{"compound": "SiBr3N(CH3)2 adsorbed on Si-terminated tetragonal MoSi2(112)", "method": "detailed balance with unit sticking on rev-vdW-DF2", "remark": "this method missed its lab check on binding energies", "log10 of the desorption rate constant in s⁻¹ (200 °C)": 8.8, "log10 of the desorption rate constant in s⁻¹ (300 °C)": 10.5, "log10 of the desorption rate constant in s⁻¹ (400 °C)": 11.7}
{"compound": "BH2N(CH3)2 adsorbed on W(110)", "method": "detailed balance with unit sticking on optB88-vdW//rev-vdW-DF2", "remark": "the same calculation in rev-vdW-DF2 missed its lab check on binding energies", "log10 of the desorption rate constant in s⁻¹ (200 °C)": -9.0, "log10 of the desorption rate constant in s⁻¹ (300 °C)": -4.3, "log10 of the desorption rate constant in s⁻¹ (400 °C)": -1.0}
{"compound": "CH2NH on Mo(110)", "method": "detailed balance with unit sticking on RPBE//rev-vdW-DF2", "remark": "the same calculation in rev-vdW-DF2 missed its lab check on binding energies", "log10 of the desorption rate constant in s⁻¹ (200 °C)": -1.0, "log10 of the desorption rate constant in s⁻¹ (300 °C)": 2.3, "log10 of the desorption rate constant in s⁻¹ (400 °C)": 4.5}
{"compound": "SiH3CH3 on Si-terminated C54-TiSi2(111)", "method": "detailed balance with unit sticking on optB88-vdW//rev-vdW-DF2", "remark": "the same calculation in rev-vdW-DF2 missed its lab check on binding energies", "log10 of the desorption rate constant in s⁻¹ (200 °C)": 11.6, "log10 of the desorption rate constant in s⁻¹ (300 °C)": 12.2, "log10 of the desorption rate constant in s⁻¹ (400 °C)": 12.6}
{"compound": "Ru(tmm)(CO)3 adsorbed on Ru(0001)", "system": "tmm: trimethylenemethane", "method": "detailed balance with unit sticking on r2SCAN+rVV10//rev-vdW-DF2", "remark": "the same calculation in rev-vdW-DF2 missed its lab check on binding energies; some starts fell apart, so it may be short-lived", "log10 of the desorption rate constant in s⁻¹ (200 °C)": -24.7, "log10 of the desorption rate constant in s⁻¹ (300 °C)": -17.2, "log10 of the desorption rate constant in s⁻¹ (400 °C)": -12.0}
{"compound": "HF adsorbed on Si-terminated IrSi(011) (axes b < a < c)", "method": "detailed balance with unit sticking on RPBE//rev-vdW-DF2", "remark": "the same calculation in rev-vdW-DF2 missed its lab check on binding energies", "log10 of the desorption rate constant in s⁻¹ (200 °C)": 13.0, "log10 of the desorption rate constant in s⁻¹ (300 °C)": 13.1, "log10 of the desorption rate constant in s⁻¹ (400 °C)": 13.1}
{"compound": "C6H6 on Rh(211)", "method": "detailed balance with unit sticking on rev-vdW-DF2", "remark": "this method missed its lab check on binding energies", "log10 of the desorption rate constant in s⁻¹ (200 °C)": -9.5, "log10 of the desorption rate constant in s⁻¹ (300 °C)": -4.9, "log10 of the desorption rate constant in s⁻¹ (400 °C)": -1.7}
{"compound": "CH3C(CH2)CH3 adsorbed on N-terminated ε-TaN(10-11)", "method": "detailed balance with unit sticking on r2SCAN+rVV10//rev-vdW-DF2", "remark": "the same calculation in rev-vdW-DF2 missed its lab check on binding energies", "log10 of the desorption rate constant in s⁻¹ (200 °C)": -5.2, "log10 of the desorption rate constant in s⁻¹ (300 °C)": -1.2, "log10 of the desorption rate constant in s⁻¹ (400 °C)": 1.7}